Simulation summary

When CuSiO$_3$ (Pmma, orthorhombic) (-2.4% biaxial strain in the (001) plane) is calculated with r2SCAN+rVV10 (remark: not the ground state), the maximum local spin moment is 0.692 μB.
When Ag2Cr2SnS6 (C2/m) (C2/m order with 67% unlike pairs) is calculated with HSE06, the maximum local spin moment is 3.033 μB.